DFT results

HSE06 predicts that Pt on Zr's site in monoclinic ZrO2 (P21/c) (charge -1, spin 1/2, about C1 symmetry, nucleus: Zr with 7 O at 1.99 to 2.32 Å, 3.97 Å from the atom with the most spin) (remark: hardly checked against measurements for such a metal; this charge is never the stable one; the isotropic part is numerically unsure by about 3 MHz; the isotropic part lacks core polarization) has a ⁹¹Zr isotropic hyperfine coupling constant of -4.59 MHz.
r2SCAN with semicore states gives an In atom (bonded to 6 O at 2.11 to 2.25 Å) in amorphous In-Ga-O with In:Ga = 2:1 (quenched structure 6, no defects) (remark: such values missed their lab check, which had only other elements; a learned potential made the glass) a C_Q(¹¹⁵In) of 44 MHz.
ωB97M-V/SMD//B3LYP-D4 gives the aqueous cleavage of the Si-O bond of Si-OH at a corner of the cage Si4O6, whose other corners bear H (a cluster model of SiO2) by water (helped by H3PO4) (microsolvated by 3 extra waters, 1 mol/L etchant, associative route) (remark: this method missed its lab check) an electronic energy of the product complex relative to the isolated reactants of -41.5 kJ/mol.
rev-vdW-DF2 predicts that the band of the O-H stretch of OH bonded to Zr (one mode per cell) at the reacting site after the step Zr-O-H* + Hf(NMe2)4 → Zr-O-Hf(NMe2)3* + HNMe2 (earlier: ZrCl4 binds at O-H and loses Cl as HCl, then H2O replaces the grafted group's Cl with OH, releasing HCl (three times)) on α-cristobalite SiO2(101) surface with 4.9 single silanol groups per nm² (in-plane cell area of 1.6 nm²) (remark: the product may have lower forms) has a d_avg of the bonds involved in the stretching mode of 0.969 angstrom.
rev-vdW-DF2 predicts that the band of the rock of CH3 bonded to Al (the lower in wavenumber of 2 such; one mode per cell) at the reacting site after the step AlMe3 → AlMe2* + Me* on clean Ru(0001) surface (in-plane cell area of 1.0 nm²) (remark: such values missed their lab check in r2SCAN+rVV10; the product may have lower forms) has a harmonic frequency of 622 1/cm.
transition-state theory on rev-vdW-DF2//r2SCAN+rVV10 predicts that the etch step (*Si)2(*SiI)SiI + HF(g) → (*Si)2(*SiI)SiF + HI(g) (HF replacing I) on Si(100)-(2×1), with one I on each dimer atom (1.18 nm² cell) (remark: r2SCAN+rVV10 missed its lab check on barriers; includes the strain of a crowded layer) has a log10(r/s⁻¹) for barrier crossing per vacant site from the gas at 1 Torr and 25 °C of -10.8, a log10(r/s⁻¹) for barrier crossing per vacant site from the gas at 1 Torr and 250 °C of -5.0, a log10(r/s⁻¹) for barrier crossing per vacant site from the gas at 1 Torr and 600 °C of -1.7, a log10 k (k in s⁻¹, reaction from the adsorbed state, 25 °C) of -5.2 and a log10 k (k in s⁻¹, reaction from the adsorbed state, 250 °C) of 1.8.
DD-r2SCAN predicts that a silicon–vacancy defect pair (Si_C–V_C) in 4H-silicon carbide (C(k) and C(k) sites, total magnetization 1 μ_B (q = -1) and 0 μ_B (q = -2)) (remark: the same atoms are lower as another defect; it has rearranged away from the named sites; such values missed their lab check) has a vertical defect-to-conduction-band transition energy, initial charge -2 of 1.09 eV and a vertical luminescence energy for valence-band hole capture, initial defect charge -2 of 2.41 eV.
rev-vdW-DF2 on r2SCAN+rVV10 geometries predicts that the reaction Si-N + HCl → Si-Cl + H-N of one molecule with one Si-N bond in Si2N2O (amorphous) (lowest of all such bonds tested) (remark: barely checked against measurements; a learned potential made the glass; probably about 0.2 eV too low, to judge by coupled cluster on molecules; the molecule may have easier ways to react; the attacked bond doesn't fully break) has an energy of the activated complex relative to the free gas and the bare glass of 0.43 eV.
RPBE gives an oxygen–hydrogen defect pair (O_Se–H_i) in 2H-tungsten diselenide (2H polytype, at the measured lattice, charge +1, C3v symmetry, local vibrational mode: the highest of 4, mainly a stretch of O-H) a harmonic vibrational frequency of 3562 1/cm.
harmonic transition-state theory on rev-vdW-DF2 predicts that the reaction MoH2Cp2* → MoHCp2* + H* on Si-terminated tetragonal MoSi2(112) precovered with 6.1 Cl per nm² (in-plane cell area 1.65 nm²) (remark: this method missed its lab check on clean surfaces' barriers; the surface itself rearranges; the layer rearranges into a higher form than its reference, and a lower one may exist; the search may have missed a lower arrangement of the layer; may include a further rebuilding of the surface; getting through the layer probably has a higher barrier; may be too fast, as any rise to the separated fragments isn't counted) has a log10 γ (reaction probability per gas-phase collision with the surface, no blocking by the layer, 300 °C) of -1.4.
ωB97X-D3(BJ) gives the saddle point for the gas-phase Ti(CH3)Cl3 + SiH2Cl2 → Ti(SiHCl2)Cl3 + CH4 silylation reaction (on the singlet surface) an imaginary frequency ν‡ (absolute value) of 1018 1/cm, a length of the additional Ti-H bond between the two reactants of 1.75 angstrom, a Mayer bond order of the additional Ti–H bond between the two reactants of 0.31 and a sum of Hirshfeld charges on the atoms of the first reactant of 0.00 e.
HSE06 gives a Si vacancy near the interface of Si4O5N2 on Si(001) (3.4 Å into the Si from interface 1, at a site bonded to 4 Si) (remark: one site in one model; a nearby site is lower; a lower state of another sort isn't counted; a broken-symmetry spin state; this method missed its lab check) an E − Ev of Si for the vertical +1 → 0 transition of 0.29 eV, an ionic relaxation energy in charge state 0 after a vertical transition from charge state +1 of 0.21 eV, an E − Ev of Si for the vertical 0 → +1 transition of -0.10 eV, an ionic relaxation energy in charge state +1 after a vertical transition from charge state 0 of 0.18 eV and a mass-weighted distortion ΔQ (+1/0) of 2.1 amu^½ Å.